Calculated properties

According to ωB97X-D3(BJ), the gas-phase ligand exchange Cu(P(CH3)3)(acac) + Zn(C2H5)2 → Cu(P(CH3)3)(C2H5) + Zn(C2H5)(acac) (acac: acetylacetonate) has an entropy of the singlet transition state relative to the separated reactants at 298 K and 1 bar of -211.0 J/(mol K) and a ZPE contribution to ΔH‡ relative to the separated reactants on the singlet surface of 0.8 kJ mol⁻¹.
According to optB88-vdW//rev-vdW-DF2, the reaction Ni(CH2CHCH2)(Cp)* → Ni(cyclo[CCHCHCHCH])(CH2CHCH2)* + H* on Ni-terminated δ-Ni2Si(100) (axes b < a < c) precovered with 4.8 I per nm² (1.05 nm² of surface per periodic cell) (remark: the same calculation in rev-vdW-DF2 missed its lab check on clean surfaces' barriers; the layer rearranges into a higher form than its reference, and a lower one may exist; it binds differently on the clean surface) has a coverage-induced shift of the transition-state energy from its clean-surface value, both relative to the gas phase of 2.44 eV.
At the LDA on r²SCAN+rVV10 geometries level, a free-standing Hf0.5Zr0.5O2 slab (parent phase: polar orthorhombic Pca21, orientation: (001), cation layers: 6) (after uptake of 1 NH3 on each of the two surfaces of a 26 Å² cell, polar axis [001], Hf and Zr occupying alternate planes, face polarity assigned from the original cut) (remark: not checked against measurements; the film left that phase as it relaxed, and what it became depends on the search; rough, as the bare film leaves this phase) shows a total-energy change on adsorption per NH3 added to the pristine slab (negative if stabilizing) of -1.677 eV.
At the RPBE level, Ni at the Σ7 symmetric tilt grain boundary of bcc Mo with boundary plane (321) and tilt axis [-111] (A = 0.93 nm² per solute) (remark: only its sign in r2SCAN was checked against measurements) shows a Rice-Wang ΔW_sep per solute, most favorable free-surface site on either side of the fracture (< 0 embrittling) of -0.03 eV.
According to PBEsol, the band of the bend of OH bonded to Ga and Ti (the lower in wavenumber of 2 such; one mode per cell) at the reacting site after the step O-H* + TiCl4 → O-TiCl3* + HCl on amorphous InGaZnO4 with 6.9 OH/nm² (cell covering 1.2 square nanometres) (remark: such values missed their lab check in r2SCAN+rVV10; one small patch, and a learned potential made the glass; the product may have lower forms) has a harmonic wavenumber of 560 cm^-1.
At the HISS level, an In dangling bond (backed by two As and two O) with Si in place of the In near the interface of Al2O3 on In-terminated InAs(001) (interface 1 (cation-terminated upper (001) face of InAs under Al2O3), 1.0 Å into InAs) (remark: one site in one model; shallow levels aren't counted) shows a thermodynamically stable charge state for all Fermi levels in the InAs gap of 2 e.
At the LAK on r²SCAN geometries level, a Ga atom (bonded to 4 O; 2.60 Å from the defect) at an O vacancy (charge +2; the missing O was bonded to 2 Ga and 2 Zn; nearest metals Zn at 2.1 Å, Ga at 2.5 Å, Ga at 2.6 Å, Ga at 2.6 Å and Zn at 2.7 Å) in amorphous gallium zinc oxide with an atomic Ga:Zn ratio of 1:2 (remark: such values missed their lab check; a learned potential made the glass) shows a ⁷¹Ga QCC (C_Q) of 12.1 MHz.
According to harmonic transition-state theory on optB88-vdW//rev-vdW-DF2, SiH3CH3* dissociation to SiH2CH3* and H* on the Ni/Si-terminated NiSi(111) surface at a preadsorbed Cl coverage of 6.9 nm⁻² (1.16 nm² of surface per periodic cell) (remark: the same calculation in rev-vdW-DF2 missed its lab check on clean surfaces' barriers; the saddle has no imaginary mode on a rigid slab; the surface itself rearranges; any barrier to entering the layer is left out) has a common logarithm of the reaction probability per surface collision from the gas phase at 300 °C, layer blocking not included of -5.9.
At the r²SCAN on HSE06 geometries level, a Ni interstitial defect in alpha-aluminium oxide (charge +2, spin 1, about S6 symmetry, nucleus: Al with 6 O at 1.81 to 2.08 Å, 2.83 Å from the atom with the most spin, mean of 6 alike) (remark: the sign means little, as η is near 1) shows a ²⁷Al quadrupolar coupling constant of -2.40 MHz.
According to r²SCAN+rVV10, the reaction CCTBA → CO* + C11H10Co2O5* (dissociative adsorption) on bare Ir(111) (1.02 nm² cell) (remark: the saddle may be that of another motion) has a zero-point correction to Ea from the adsorbed state of -0.03 eV and a ZPE contribution to the saddle-point energy relative to the separated reactants of -0.04 eV.
At the HSE06 level, a complex of hydrogen with silicon-site phosphorus close to where SiO2 meets (001)-oriented Si (in the silicon, 2.7 Å away from interface 1) (remark: one site in one model; its depth differs with its charge) shows a total spin magnetic moment (q = +2) of 0.00 μ_B.
According to ωB97M-V with measured sublimation enthalpies, the net reaction Rh(CH2CHCH2)(CO)2(g) + 3HCOOH(g) = Rh(s) + 8CO(g) + (11/2)H2(g) (remark: this method missed its lab check) has a ΔH_rxn(298 K) of 4.57 eV.
At the r²SCAN molecular dynamics level, the recoil ejection of O from the surface of fluorinated rutile SnO2(110), with 4.7 terminal F and 4.7 bridging F per nm² (O atom 2.02 Å below the topmost atom, with 3 O-Sn bonds to the surface, 9.171 eV recoil along the outward surface normal, 1.29 nm² cell, 0 K, single trajectory) shows a magnetisation integrated within the O's atomic spheres at t = 71.14 fs of 1.57 μ_B.
At the PBEsol ΔSCF on r²SCAN+rVV10 geometries level, an O atom (in a molecule with no bond to the surface; bonded to S; one of 2 alike) of intact adsorbed MeSO3H on α-cristobalite SiO2(101) surface with 2.4 OSi(CH3)3 and 2.4 OH groups per nm² (surface coverage 0.61 nm⁻²) (remark: its lab check passed, but had no case like this; one of several forms of this termination) shows an O 1s core ionization energy (relative to the vacuum level of the surface with no adsorbate, calibrated using one experimental peak) of 537.26 eV and an oxygen 1s core-electron binding energy shift (ΔCEBE) from the same level in the substrate of 0.03 eV.
At the r2SCAN level, silver substituted for copper at the (112)[1-10] symmetrical tilt grain boundary in theta-CuAl2 (A = 0.83 nm² per solute) (remark: not checked against measurements) shows a min E_seg vs. substitutional solute in bulk CuAl2 (E_seg < 0: segregation favored) of -0.44 eV.
At the r2SCAN level, an Au interstitial defect in gallium monophosphide (at the energy minimum of the migration path) (remark: a rival form or path lies close; not checked against measurements) shows a minimum eigenvalue of the elastic dipole tensor P(q = +1), electron chemical potential at the VBM (positive for a defect that expands the host) of 10.2 eV, a middle principal elastic dipole moment at charge +1, Fermi level at VBM (sign convention: positive expands the crystal) of 10.9 eV and a largest principal elastic dipole component, q = +1, Fermi level referenced to and set at the VBM (positive sign for lattice dilation) of 18.9 eV.
According to r2SCAN, a free-standing 1.25 nm diameter [0001] nanowire of Re (P63/mmc) (37 atoms per repeat) has an average change in bond distances from the unrelaxed bulk cut to the optimized geometry of -1.5 % and a maximum wire width measured from nucleus to nucleus of 10.8 angstrom.
At the HSE06 level, a Ti atom occupying a Hf lattice site in hafnium dioxide (Pca21, orthorhombic) (charge +2, spin 1, about C1 symmetry, nucleus: O with 2 Hf at 2.17 to 2.28 Å, 1 Ti at 2.25 Å and 1 O at 2.49 Å, with the most spin) (remark: a lower, rearranged state exists; the electron may be partly the host's own) shows a ¹⁷O A-tensor eigenvalue of smallest magnitude of 38.0 MHz, a ¹⁷O A-tensor eigenvalue of intermediate magnitude of 39.9 MHz, a ¹⁷O principal hyperfine coupling constant (largest in magnitude) of -150 MHz and an A_iso^core(¹⁷O) of 54.4 MHz.
At the HSE06 on r²SCAN geometries level, an O atom (bonded to 4 In; 2.32 Å from the defect) at an O vacancy (charge +2; the missing O was bonded to 3 In and 1 Zn; nearest metals In at 2.3 Å, Zn at 2.4 Å, In at 2.7 Å, In at 2.8 Å and In at 3.0 Å) in amorphous indium zinc oxide with an atomic In:Zn ratio of 2:1 (remark: such values missed their lab check; a learned potential made the glass; includes a lasting rearrangement of the glass) shows a C_Q (e²qQ/h) of ¹⁷O of -2.28 MHz.
At the r²SCAN on r²SCAN+rVV10 geometries level, intact adsorbed TaCl5 on bare MgO(100) (coverage 0.71 per nm²) (remark: a bond of the surface opens) shows a change in vacuum level on adsorption (after minus before) of 1.27 eV.
At the HISS + transition-state theory with a kT/h prefactor level, missing O atom near the interface of an Al2O3 film on Al0.25Ga0.75N(0001) (4.8 Å into the amorphous Al2O3 from interface 1, the Ga face, (0001), of Al0.25Ga0.75N against Al2O3, total charge +2, reaction: H in the O vacancy + H on a nearby anion → the vacancy + H2) (remark: one path at one site in one model; not checked against measurements) shows a log10 of the ZPE-corrected forward rate constant in s⁻¹ at 125 °C of -2.4, a log10 of the ZPE-corrected forward rate constant in s⁻¹ at 400 °C of 4.1, a base-10 logarithm of the reverse rate constant (s⁻¹) including zero-point energy at 125 °C of 7.9 and a base-10 logarithm of the reverse rate constant (s⁻¹) including zero-point energy at 400 °C of 10.2.
At the HSE06 level, an Al substitutional next to a Cr interstitial defect in elemental silicon (minimum-energy configuration at every charge state) shows a minimum eigenvalue of the elastic dipole tensor P(q = +1), electron chemical potential at the VBM (positive for a defect that expands the host) of 4.6 eV, a middle principal elastic dipole moment at charge +1, Fermi level at VBM (sign convention: positive expands the crystal) of 7.4 eV and a largest principal elastic dipole component, q = +1, Fermi level referenced to and set at the VBM (positive sign for lattice dilation) of 10.9 eV.
According to rev-vdW-DF2, an interstitial F atom beneath the RuAl(100) surface with Al termination (F adlayer at 5.6 at./nm² (4 at./cell), most weakly held atom buried at its energetically preferred site no more than 2.15 Å down, rest of the layer still on the surface) (remark: metastable, as a structure with another adatom moved lies lower) has a maximum displacement of a substrate atom due to all F atoms in the supercell of 0.64 angstrom and a F-induced host strain energy (supercell total for all F atoms) of 2.32 eV.
According to HSE06 + transition-state theory with r²SCAN prefactors, O-vacancy defect in a-In-Ga-Zn-O of metal composition In:Ga:Zn = 2:3:1 (atomic) (per-site values, averaged) (remark: a learned potential made the glass; not checked against measurements) has a lg(k/s⁻¹) of lowest-barrier vacancy hopping at 100 °C in charge state +2 of 3.8.
According to r2SCAN, an In atom (bonded to 6 O; 3.97 Å from the defect) at an O vacancy holding one H (charge +1; as H on metal; the missing O was bonded to 1 In and 3 Zn; nearest metals Zn at 1.9 Å, Zn at 2.0 Å, In at 2.3 Å, Zn at 2.6 Å and Zn at 3.4 Å) in amorphous indium zinc oxide with an atomic In:Zn ratio of 1:2 (remark: not checked against measurements; a learned potential made the glass; without the cell's charged background, about 0.2 eV higher per unit of positive charge; with the core hole its sign may differ) has an initial-state chemical shift of the In 1s binding energy from its mean in the defect-free film of -0.05 eV and a defect-induced initial-state shift in the In 1s binding energy of the same atom of 0.05 eV.
At the CCSD(T)//ωB97X-D3(BJ) level, the vapor-phase conversion of AlF3 and GeH3 into AlF2 and GeH3F by an abstraction mechanism (remark: the same calculation in ωB97M-V missed its lab check on activation energies; the saddle lies below the separated products; its basis overbinds saddles with such heavy atoms, so the barrier is probably too low) shows an enthalpy of activation at 298 K (doublet pathway, from separated reactants) of 61.1 kJ mol⁻¹.
At the r2SCAN level, vanadium disilicide (P6222, hexagonal) (C40 structure, uniaxial tension along [0001], all other stress components relaxed) (remark: run without spin, though a magnetic state lies lower at the highest stress) shows an ε_trans (⊥ load, ⊥ [2-1-10]) at ε_axial = +15% of -1.9 %, an ε_trans (⊥ load, ⊥ [2-1-10]) at ε_axial = +17.5% of -2.1 %, an ε_trans (⊥ load, ⊥ [2-1-10]) at ε_axial = +20% of -2.4 %, an ε_trans (⊥ load, ⊥ [2-1-10]) at ε_axial = +22.5% of -2.6 % and an ε_trans (⊥ load, ⊥ [2-1-10]) at ε_axial = +25% of -2.9 %.
According to r2SCAN, V_As close to the interface of Al2O3 and As-terminated GaAs(001) (top interface Al2O3/GaAs(001) with As termination, no. 1, 0.7 Å on the GaAs side) (remark: one site in one model; includes a wider rearrangement of the stack; the defect moves or rebonds away from this site; the same calculation in HSE06 missed its lab check) has a (0/-1) charge transition level above the VBM of GaAs of 0.16 eV.
According to r²SCAN+rVV10, the etch step COF2(g) → COF (on 1 Al and 1 N) + F (on 1 Al), with the surface's Al-N formed, and Al-N parted (COF2 breaking its C-F bond) on unpassivated AlN(10-10) surface (computational cell spanning 0.93 nm² in the surface plane) (remark: crowded by its periodic images) has a highest occupied level of the slab relative to the vacuum level before reaction of -5.85 eV, a slab conduction band minimum (CBM) including surface states, relative to vacuum, before reaction of -2.73 eV and a Δμz per cell (surface with adsorbed products − initial surface, z pointing out of the surface) of -0.41 e Å.
At the r²SCAN+rVV10 level, an F atom (bonded to Si) of intact adsorbed SiF4 on bare cubic TaN(100), distorted (coverage 0.65 per nm²) (remark: the thin slab distorts; the surface is metastable, as it has a lower form; partly dissociated, with a bond stretched by over 18%) shows an interatomic distance between bonded F and Si atoms of 1.60 angstrom and a height along the surface normal, measured from the adsorbate-free slab's topmost heavy atom of 3.1 angstrom.
At the r²SCAN with semicore states level, a Ga atom (bonded to 4 O at 1.83 to 1.90 Å) in non-crystalline In–Ga–Zn oxide with [In]:[Ga]:[Zn] = 1:2:1 (no defects, quench #6) (remark: such values missed their lab check; a learned potential made the glass) shows a ⁷¹Ga QCC (C_Q) of 15.7 MHz.
At the HSE06 level, a N atom occupying an O lattice site next to a Zr atom occupying a La lattice site in A-lanthanum(III) oxide (charge +1, spin 1/2, on the O site with 6 La at a mean 2.73 Å, about C1 symmetry, nucleus: La with 7 O at 2.35 to 2.79 Å, 4.85 Å from the atom with the most spin) (remark: this charge is never the stable one; the isotropic part lacks core polarization) shows a smallest-magnitude principal value of the ¹³⁹La hyperfine tensor of 7.97 MHz, a principal ¹³⁹La hyperfine coupling of second-largest magnitude of 8.16 MHz and a ¹³⁹La A-tensor principal component (largest in magnitude) of 12.3 MHz.